* PbLuBi3Si3O13 (space group P6_3, no. 173): r²SCAN E_form -2.38 eV per atom
* ilmenite-type TiSnO3 (space group R-3): MS2 E_form -2.43 eV per atom
* LiCu2VSe4 (space group P-42m, no. 111): r²SCAN E_form -0.70 eV per atom
* Mn2TiO6 (space group P4_2/mnm, no. 136): r²SCAN E_form -2.43 eV per atom
* Ba3BN3 (space group Cmcm, no. 63): r²SCAN E_form -1.01 eV per atom
* ErHg3 (space group P6_3/mmc, no. 194): r²SCAN E_form -0.40 eV per atom
* V6IrSi (space group P-4m2): r²SCAN E_form -0.53 eV per atom
* ZnCo2O4 (space group P4_122, no. 91): r²SCAN E_form -1.34 eV per atom
* Sc4SeS4 (space group C2/m, no. 12): r²SCAN E_form -2.12 eV per atom
* PdAlSi (space group F-43m, no. 216): r²SCAN E_form -0.50 eV per atom
* ZrGeSi (space group Cmcm, no. 63): r²SCAN E_form -0.65 eV per atom
* PbPtS (space group P213): r²SCAN E_form -0.46 eV per atom